## nitrogen diffusion from below toward the Mo(100) surface, 1.3 N atoms/nm², from the lowest-energy site at a depth of 2.15–4.3 Å to the lowest-energy site within 2.15 Å below the surface
BEEF-vdW + harmonic transition-state theory on rescaled rev-vdW-DF2 geometries and vibrations results
remark: the same calculation in rev-vdW-DF2 missed its lab check
rate constant at 200 °C expressed as log₁₀(k/s⁻¹): 3.4
rate constant at 300 °C expressed as log₁₀(k/s⁻¹): 5.1
rate constant at 400 °C expressed as log₁₀(k/s⁻¹): 6.3